First-principles data

* Ag2Al2SO3 (space group Pc, no. 7): LDA computed band gap 0.82 eV
* YCuNiGe2 (yttrium copper nickel germanide) (space group I-4m2, no. 119): PBEsol density of states within about 0.2 eV of the Fermi level 0.393 states/eV per atom, shear modulus (Hill average) 56.48 GPa, Young's modulus (Hill average) 147.1 GPa, elastic constant C11 202.7 GPa, elastic constant C12 58.41 GPa, elastic constant C13 100.8 GPa